Calculations on SiSeS (P21/c) (temperature: 300) with Boltzmann equation in PET-MAD, on a structure that the potential relaxed and DFT didn't yield a relative weight of the Wigner coherence term in κ$_{lat}$ at room temperature (BTE with an ML interatomic potential) of 2.66 %, a relative contribution of four-phonon processes to the scattering of heat-carrying modes at room temperature, from the Boltzmann transport equation with a machine-learned potential of 9.9 %, a phonon mean free path at which the normalized cumulative κ$_L$ reaches 0.5 (BTE with an MLFF, T = 300 K) of 21.7 nm, a lattice thermal conductivity κ$_a$ at room temperature (Boltzmann transport, ML potential) of 0.76 W m-1 K-1, a lattice thermal conductivity κ$_b$ at room temperature from BTE calculations with an ML potential of 2.86 W m-1 K-1 and a MLIP-based BTE lattice thermal conductivity along c at room temperature of 5.51 W m-1 K-1.